Simulation summary

Compound  Functional  Remark  Result
the gas-phase reaction AlMeCl2 + HF → AlMeFCl + HCl  transition-state theory on r²SCAN-D4//PBE0-D3(BJ)  not checked against measurements; the saddle lies below the separated products; the reactants first form a complex; the barrier from the reactants' complex may be much higher  base-10 logarithm of the per-molecule reaction rate in s⁻¹ at 400 °C and p(co-reactant) = 100 Pa 6.6
surface-bound SiBr$_2$ on (210)-oriented HfSi (silicon termination, axial lengths b < c < a)  rev-vdW-DF2  some starts fell apart, so it may be short-lived  change in zero-point energy upon adsorption 0.02 eV; Bader charge on the adsorbate (net) -0.71 e; Δφ on adsorption at 1.07 nm² per adsorbate 0.13 eV; highest harmonic wavenumber of the adsorbate 308 cm-1